DFT results

Task: estimate the r2SCAN on HSE06 geometries result for the (Zn_Al + Mg_Al) complex in wurtzite aluminium nitride (charge +1, spin 3/2, about C1 symmetry, nucleus: Al with 4 N at 1.87 to 1.91 Å, 1.91 Å from the atom with the most spin) (remark: the ground state is unsure).
Answer: quadrupole coupling constant CQ(²⁷Al) 4.70 MHz and atomic spin population (Voronoi partitioning) -0.003 electrons